[LDA on r2SCAN+rVV10 geometries] a shorted capacitor of polar (Pca21) Hf0.5Zr0.5O2 (001) between W(110) electrodes, 8 cation planes thick, ordered alloy, bcc W strained to fit the film, single domain, polarization counted from cubic fluorite, with Si in place of all the outermost cations at its top interface, polarized away from the top interface (remark: not checked against measurements; an interface reacted): change in electron barrier height at the top interface relative to the stoichiometric interface = 0.10 eV
[r2SCAN+rVV10] polar tetragonal (P4mm) PbTiO3(001) slab between the (001) faces of two short-circuited platinum electrodes, 17 cation planes thick, ending in TiO2, fcc Pt strained to fit the film, abrupt single-domain model, with Sn in place of all the outermost cations at its top interface, polarized away from the top interface (remark: not checked against measurements): change in electron barrier height at the top interface relative to the stoichiometric interface = -0.11 eV
[r2SCAN+rVV10] (001)-oriented polar orthorhombic Hf0.5Zr0.5O2 (space group Pca2_1) between short-circuited (110)-oriented molybdenum electrodes, 8 cation planes thick, ordered alloy, bcc Mo strained to fit the film, abrupt single-domain model, polarization counted from cubic fluorite, with 1 O added for each outermost cation at its top interface, polarized away from the top interface (remark: not checked against measurements): change in electron barrier height at the top interface relative to the stoichiometric interface = 0.32 eV
[r2SCAN+rVV10] wurtzite Al0.67Sc0.33N(0001) film sandwiched between two Pt(111) electrodes under short-circuit boundary conditions, 8 cation planes thick, ordered alloy with zigzag chains of the rarer cation, fcc Pt strained to fit the film, single domain, with 1 N added for each outermost cation at its top interface, polarized toward the top interface (remark: not checked against measurements): change in electron barrier height at the top interface relative to the stoichiometric interface = -0.47 eV